DFT results

a-HfO2 with a surface OH coverage of 6.7 per nm², reaction [C6H5N]H* + Hf(NMe2)4 → [C6H5N]Hf(NMe2)3* + HNMe2 (Hf(NMe2)4 = tetrakis(dimethylamido)hafnium) at a full inhibitor layer of aniline (bound by aniline + OH* → C6H6N* + H2O; 4.2 per nm²), less one molecule per cell,, 1.19 nm² cell, gas at 10 Pa by transition-state theory on ωB97M-V//r2SCAN+rVV10 (remark: not checked against measurements; one patch of a glass that a learned potential made; with estimated vibrations) -> log10 of the net rate per site in s⁻¹ at 150 °C, for this reaction in the absence of competing ones -10.7, log10 of the net rate per site in s⁻¹ at 250 °C, for this reaction in the absence of competing ones -9.8, log10 of the net rate per site in s⁻¹ at 350 °C, for this reaction in the absence of competing ones -9.2
bare W(110), reaction [O]* + Mo(CO)6 → [O]Mo(CO)5* + CO at a full inhibitor layer of CF3COOH (bound by CF3COOH → C2OF3* + O* + ½ H2; 3.4 per nm²), less one molecule per cell,, 1.48 nm² cell, gas at 10 Pa by transition-state theory on r2SCAN+rVV10 (remark: not checked against measurements; an upper limit; with estimated vibrations) -> log10 of the net rate per site in s⁻¹ at 150 °C, for this reaction in the absence of competing ones 4.1, log10 of the net rate per site in s⁻¹ at 250 °C, for this reaction in the absence of competing ones 4.1, log10 of the net rate per site in s⁻¹ at 350 °C, for this reaction in the absence of competing ones 4.1
amorphous Si3N4 with 4.3 NH2 and 4.3 NH per nm², reaction PH3 → PH2* + H* (with the H going to the surface's N, opening one of the surface's Si-N bonds), 1.16 nm² cell, gas at 10 Pa by transition-state theory on optB88-vdW//r2SCAN+rVV10 (remark: r2SCAN+rVV10 missed its lab check on sticking probabilities; an unconfirmed saddle; its edge-sharing tetrahedra may be unusually reactive; one patch of a glass that a learned potential made; the product can fall back, so it assumes a further step that takes 1 s; the saddle may be that of another motion; the slab has a lower form; with estimated vibrations) -> log10 of the net rate per site in s⁻¹ at 150 °C, for this reaction in the absence of competing ones -12.5, log10 of the net rate per site in s⁻¹ at 250 °C, for this reaction in the absence of competing ones -12.3, log10 of the net rate per site in s⁻¹ at 350 °C, for this reaction in the absence of competing ones -12.1, log10 of the net rate per site in s⁻¹ at 450 °C, for this reaction in the absence of competing ones -12.0
clean Mo(110), reaction MoCp2H2 → MoH(C5H5)2* + H* (MoCp2H2 = bis(cyclopentadienyl)dihydridomolybdenum) at a full inhibitor layer of butanethiol (bound by BuSH → C4H9S* + ½ H2; 5.9 per nm²), less one molecule per cell,, 1.54 nm² cell, gas at 10 Pa by transition-state theory on optB88-vdW//r2SCAN+rVV10 (remark: not checked against measurements; assumes that the H is carried off; from a constrained structure, not a true saddle; the inhibitors move aside, over an unknown barrier; the top may be a constrained point on the way into the layer; with estimated vibrations) -> log10 of the net rate per site in s⁻¹ at 150 °C, for this reaction in the absence of competing ones -11.8, log10 of the net rate per site in s⁻¹ at 250 °C, for this reaction in the absence of competing ones -9.7, log10 of the net rate per site in s⁻¹ at 350 °C, for this reaction in the absence of competing ones -8.3
bare TiN(100) surface, reaction Ru(EtCp)2 → C14H17Ru* + H* (by C-H scission, on the surface's metal atoms; Ru(EtCp)2 = bis(ethylcyclopentadienyl)ruthenium) at a full inhibitor layer of 3-hexyne (bound by hexyne → C6H9* + ½ H2; 2.8 per nm²), less one molecule per cell,, 1.78 nm² cell, gas at 10 Pa by transition-state theory on r2SCAN+rVV10 (remark: not checked against measurements; assumes that the H is carried off; its electronic state is in doubt; with estimated vibrations) -> log10 of the net rate per site in s⁻¹ at 150 °C, for this reaction in the absence of competing ones -9.1, log10 of the net rate per site in s⁻¹ at 250 °C, for this reaction in the absence of competing ones -7.5, log10 of the net rate per site in s⁻¹ at 350 °C, for this reaction in the absence of competing ones -6.4
clean Ru(0001), reaction Hf(NMe2)4 → C8H23HfN4* + H* (by C-H scission; Hf(NMe2)4 = tetrakis(dimethylamido)hafnium) at a full inhibitor layer of butylphosphonic acid (bound by BuPO3H2 → PC4H10O3* + ½ H2; 5.7 per nm²), 1.57 nm² cell, gas at 10 Pa by transition-state theory on r2SCAN+rVV10 (remark: not checked against measurements; a surface atom is drawn up, over an unknown barrier; from a constrained structure, not a true saddle; its electronic state is in doubt; the final products' energy is unknown; the reference layer relaxed to a lower form; with estimated vibrations) -> log10 of the net rate per site in s⁻¹ at 150 °C, for this reaction in the absence of competing ones -102.3, log10 of the net rate per site in s⁻¹ at 250 °C, for this reaction in the absence of competing ones -84.0, log10 of the net rate per site in s⁻¹ at 350 °C, for this reaction in the absence of competing ones -71.6
amorphous SiO2 with 4.1 OH per nm², reaction O-H* + Hf(NMe2)4 → O-Hf(NMe2)3* + HNMe2 (Hf(NMe2)4 = tetrakis(dimethylamido)hafnium) at a full inhibitor layer of butanoic acid (bound by nPrCOOH + OH* → C4H7O2* + H2O; 3.4 per nm²), 1.45 nm² cell, gas at 10 Pa by transition-state theory on HSE06-D3(BJ)//r2SCAN+rVV10 (remark: not checked against measurements; an unconfirmed saddle; one patch of a glass that a learned potential made; the slab has a lower form; with estimated vibrations) -> log10 of the net rate per site in s⁻¹ at 150 °C, for this reaction in the absence of competing ones -12.9, log10 of the net rate per site in s⁻¹ at 250 °C, for this reaction in the absence of competing ones -11.4, log10 of the net rate per site in s⁻¹ at 350 °C, for this reaction in the absence of competing ones -10.4
bare Cu(111), reaction [C4H10O3P]* + Ru(dmbd)(CO)3 → [C4H10O3P]Ru(dmbd)(CO)2* + CO (Ru(dmbd)(CO)3 = tricarbonyl(2,3-dimethylbutadiene)ruthenium) at a full inhibitor layer of butylphosphonic acid (bound by BuPO3H2 → PC4H10O3* + ½ H2; 5.4 per nm²), less one molecule per cell,, 1.48 nm² cell, gas at 10 Pa by transition-state theory on rev-vdW-DF2//r2SCAN+rVV10 (remark: not checked against measurements; from a constrained structure, not a true saddle; the final products' energy is unknown; the reference layer relaxed to a lower form; with estimated vibrations) -> log10 of the net rate per site in s⁻¹ at 150 °C, for this reaction in the absence of competing ones -43.2, log10 of the net rate per site in s⁻¹ at 250 °C, for this reaction in the absence of competing ones -35.6, log10 of the net rate per site in s⁻¹ at 350 °C, for this reaction in the absence of competing ones -30.4
amorphous Al2O3 with 7.2 OH per nm², reaction O-H* + AlMe3 → O-AlMe2* + CH4 (AlMe3 = trimethylaluminium) at a full inhibitor layer of acetic acid (bound by AcOH + OH* → C2H3O2* + H2O; 5.4 per nm²), less one molecule per cell,, 1.11 nm² cell, gas at 10 Pa by transition-state theory on ωB97M-V//r2SCAN+rVV10 (remark: not checked against measurements; an unconfirmed saddle; one patch of a glass that a learned potential made; the reference layer relaxed to a lower form; the slab has a lower form; with estimated vibrations) -> log10 of the net rate per site in s⁻¹ at 150 °C, for this reaction in the absence of competing ones -2.2, log10 of the net rate per site in s⁻¹ at 250 °C, for this reaction in the absence of competing ones 0.2, log10 of the net rate per site in s⁻¹ at 350 °C, for this reaction in the absence of competing ones -0.1
Si(100)-(2×1), with one H on each dimer atom, reaction Si-H* + butanal → Si-(butanal·H)*, 1.18 nm² cell, gas at 10 Pa by transition-state theory on rev-vdW-DF2//r2SCAN+rVV10 (remark: this method missed its lab check on sticking probabilities) -> log10 of the net rate per site in s⁻¹ at 150 °C, for this reaction in the absence of competing ones -10.1, log10 of the net rate per site in s⁻¹ at 250 °C, for this reaction in the absence of competing ones -8.2, log10 of the net rate per site in s⁻¹ at 350 °C, for this reaction in the absence of competing ones -7.0, log10 of the net rate per site in s⁻¹ at 450 °C, for this reaction in the absence of competing ones -6.0
Cu native-oxide surrogate, Cu2O(100) with 5.6 bridging OH per square nanometer, reaction O-H* + Ru(tmm)(CO)3 → O-Ru(CO)3(tmm·H)* (Ru(tmm)(CO)3 = tricarbonyl(trimethylenemethane)ruthenium) at a full inhibitor layer of acetic acid (bound by AcOH + OH* → C2H3O2* + H2O; 5.6 per nm²), less one molecule per cell,, 1.43 nm² cell, gas at 10 Pa by transition-state theory on optB88-vdW//r2SCAN+rVV10 (remark: not checked against measurements; other bonds change too; the product can fall back, so it assumes a further step that takes 1 s; with estimated vibrations) -> log10 of the net rate per site in s⁻¹ at 150 °C, for this reaction in the absence of competing ones -22.4, log10 of the net rate per site in s⁻¹ at 250 °C, for this reaction in the absence of competing ones -20.8, log10 of the net rate per site in s⁻¹ at 350 °C, for this reaction in the absence of competing ones -19.6